Computed values

Formula	Case	Theory	Remark	0/-2 CTL with respect to the VBM of Si [eV]
interstitial O near the interfaces of the HfO₂/SiO₂/Si(001) structure	0.8 Å on the Si side of interface 1, the top Si(001) face under SiO₂, coordinated by 2 Si at charge 0 and by 2 Si at charge -2	DFT-r2SCAN	one site in one model; the defect moves or rebonds away from this site; not converged with the cell's size; its depth differs with its charge; the same calculation in HSE06 missed its lab check	0.70